Computed values

PBE0-D3(BJ)//ωB97X-D3(BJ) gives the gas-phase dissociative ionization e⁻ + AsMe2(iPr) → AsMe2⁺ + iPr + 2 e⁻ (remark: not checked against measurements) a thermochemical threshold energy at 0 K of 10.28 eV.
r2SCAN+rVV10 predicts that the etch step (*NH)3SiF + HF(g) + H2O(g) → (*NH)2SiF2 + *NH2 + H2O(g) (HF breaking the Si-N back bond, with H2O as the proton's relay; NH in place of three of the site's O neighbours) on hydroxylated (101) surface of α-cristobalite SiO2 with 4.9 single silanol groups nm⁻² (1.63 nm² cell) has a zero-point correction to the activation barrier (from the adsorbed state) of 0.03 eV, a zero-point correction to the transition-state energy (relative to the separated reactants) of 0.21 eV and a zero-point correction to the co-adsorption energy of both molecules before reaction of 0.19 eV.
r2SCAN with HSE06 band edges + a polaron self-interaction correction predicts that zinc at the silicon position in sinoite (disilicon dinitride oxide) (remark: an unsure finite-size correction; such peaks were too low in GaN) has an emission peak if radiative (electron capture at charge -1) of 3.18 eV.
ωB97M-V//r2SCAN+rVV10 gives BF3 adsorbed on bare anatase TiO2(101) (coverage 0.86 per nm², intact) (remark: not checked against measurements) an adsorption energy (negative if bound) of -1.11 eV.
r2SCAN+rVV10 predicts that a bilayer of α-In2Se3-type In2S3 (fourfold side down) in AbBcA CaAbC stacking (sites lettered from the bottom, anions in capitals) (remark: rough, as the gap is nearly or fully closed; a layer's own planes slip at some shifts, so it may keep its form only by symmetry) has an interlayer spacing between the facing atomic planes of 3.030 Å, an interlayer shear mode of rigid layers of 14.8 cm-1 and an interlayer breathing mode of rigid layers of 26.6 cm-1.
HSE06 + Boltzmann transport with a constant mean free path gives hexagonal Pb3Zr5 (P6_3/mcm) (r2SCAN structure) (remark: the same calculation in r2SCAN missed its lab check; a component's sign depends on the scattering that is assumed) an ordinary weak-field Hall coefficient at 295 K (negative if electron-like) (field along a) of -1.31 ×10⁻¹⁰ m³/C, an ordinary weak-field Hall coefficient at 295 K (negative if electron-like) (field along c) of 9.41 ×10⁻¹⁰ m³/C and an ordinary weak-field Hall coefficient at 295 K (negative if electron-like) (averaged over directions) of 2.26 ×10⁻¹⁰ m³/C.
r2SCAN meta-GGA predicts that a Ga atom (bonded to 4 O; 3.42 Å from the defect) at an O vacancy holding two H (charge +2; as one H on metal and a hydroxyl; the missing O was bonded to 3 Ga; nearest metals Ga at 1.8 Å, Ga at 1.9 Å, Ga at 2.2 Å, Ga at 3.4 Å and Ga at 3.7 Å) in amorphous Ga-Zn oxide (Ga:Zn = 5:1) (remark: not checked against measurements; a learned potential made the glass; without the cell's charged background, about 0.2 eV higher per unit of positive charge; with the core hole its sign may differ) has an initial-state Ga 1s binding-energy shift (relative to its element's mean in the defect-free film) of 0.45 eV and an initial-state Ga 1s binding-energy shift (relative to the same atom without the defect) of 0.17 eV.
ωB97M-V//r2SCAN+rVV10 gives the reaction SiCl2(g) + H* → SiHCl2* (insertion in a surface bond) at a surface Ge atom on H-covered Ge(001)-2×1 (2.56 nm² cell) (remark: not checked against measurements) an activation barrier (from the adsorbed state) of 0.85 eV, a transition-state energy (relative to the separated reactants) of 0.27 eV, a reverse barrier of 2.28 eV and an overall barrier (largest rise from any state to a later one) of 0.85 eV.